Computed values

When a pair made of an Al vacancy defect and a Hf dopant on an Al site in theta-alumina (space group C2/m) (charge 0, spin 1, on the Al site with 4 O at a mean 1.77 Å and the Al site with 4 O at a mean 1.77 Å, about Cs symmetry, nucleus: O with 2 Al at 1.79 to 1.89 Å, with the most spin, mean of 2 alike) is calculated with HSE06 (remark: the ground state is unsure), the isotropic ¹⁷O hyperfine constant A$_{iso}$ is -26.3 MHz, the uniaxial hyperfine constant b of the oxygen-17 nucleus (A∥ = a + 2b) is -63.8 MHz, the ¹⁷O quadrupole coupling constant is -14.3 MHz, the asymmetry parameter η is 0.40, the spin density integrated over the atom's Voronoi cell is 0.840 electrons and the spin-up minus spin-down s occupation in the atom's PAW sphere is 0.013 electrons.

We ran HSE06 on a pair made of a H interstitial and a Ge vacancy defect in α-quartz germanium dioxide (charge 0, spin 1/2, about C1 symmetry, nucleus: O with 1 Ge at 1.78 Å, with the most spin) and found that its isotropic ¹⁷O hyperfine constant A$_{iso}$ is -38.5 MHz, its uniaxial hyperfine constant b of the oxygen-17 nucleus (A∥ = a + 2b) is -138 MHz, its ¹⁷O quadrupole coupling constant is -14.8 MHz, its asymmetry parameter η is 0.83, its spin density integrated over the atom's Voronoi cell is 0.960 electrons and its spin-up minus spin-down s occupation in the atom's PAW sphere is 0.012 electrons.

We ran PBEsol on HSE06 geometries on Cl on O's site next to Nb on Zr's site in monoclinic ZrO2 (space group P21/c) (charge -1, spin 1/2, on the O site with 3 Zr at a mean 2.09 Å, about C1 symmetry, nucleus: O with 3 Zr at 2.05 to 2.16 Å, 3.42 Å from the atom with the most spin) and found that its isotropic ¹⁷O hyperfine constant A$_{iso}$ is -3.32 MHz, its uniaxial hyperfine constant b of the oxygen-17 nucleus (A∥ = a + 2b) is -1.77 MHz, its ¹⁷O quadrupole coupling constant is -0.44 MHz and its spin density integrated over the atom's Voronoi cell is 0.020 electrons.

When a pair made of an O vacancy defect and a Ti dopant on a Hf site in orthorhombic hafnium oxide (HfO$_{2}$) (space group Pca2$_{1}$) (charge +1, spin 1/2, on the O site with 4 Hf at a mean 2.18 Å, about C1 symmetry, nucleus: O with 2 Hf at 2.05 to 2.09 Å and 1 Ti at 2.14 Å, 2.14 Å from the atom with the most spin) is calculated with PBEsol on HSE06 geometries (remark: the electron may be partly the host's own), the isotropic ¹⁷O hyperfine constant A$_{iso}$ is 0.41 MHz, the uniaxial hyperfine constant b of the oxygen-17 nucleus (A∥ = a + 2b) is -2.90 MHz, the ¹⁷O quadrupole coupling constant is 2.32 MHz and the spin density integrated over the atom's Voronoi cell is 0.033 electrons.